Simulation summary

Compound  System  Method  Remark  Reaction energy without zero-point or thermal corrections [eV]  Free energy change of the reaction at 200 °C, 1 bar of each gas [eV]  Free energy change of the reaction at 300 °C, 1 bar of each gas [eV]  Free energy change of the reaction at 400 °C, 1 bar of each gas [eV]
reaction MoCp2Cl2(g) + 2 SiH(CH3)3(g) → Mo(s) + 2 SiCl(CH3)3(g) + 2 CpH(g)  -  r2SCAN+rVV10//rev-vdW-DF2  this method missed its lab check, putting depositions too far uphill  -0.78  -1.63  -1.81  -1.98
the reaction HfCpCl3(g) + SiHCl3(g) + 5 H2(g) → HfSi(s) + 5/2 C2H4(g) + 6 HCl(g)  -  r2SCAN+rVV10//rev-vdW-DF2  this method missed its lab check, putting depositions too far uphill  6.33  5.28  5.00  4.73
reaction Cu(P(CH3)3)Cp(g) + 7/20 H2O(g) → Cu(s) + 19/20 CpH(g) + P(CH3)3(g) + 1/10 CO2(g) + 3/20 CO(g)  -  RPBE//rev-vdW-DF2  this method missed its lab check, putting depositions too far uphill  -0.08  -0.68  -0.78  -0.89
reaction Cu(hfac)(cod)(g) + 2 AlH3(N(CH3)3)(g) → CuAl(s) + AlH2(hfac)(g) + cod(g) + 2 N(CH3)3(g) + 2 H2(g)  cod: 1,5-cyclooctadiene, hfac: hexafluoroacetylacetonate  optB88-vdW//rev-vdW-DF2  this method missed its lab check, putting depositions too far uphill  -1.12  -3.18  -3.58  -3.97